DFT results

CaZnGe [P63mc], at 0.5 GPa | LDA | lowest zone-centre optic mode frequency (negative when imaginary): 89.51 cm^-1
ordered BeCd0.5Zn0.5Se2 [Amm2] | PET-MAD-S 1.6 (machine-learned potential) | lowest zone-centre optic mode frequency (negative when imaginary): 51.53 cm^-1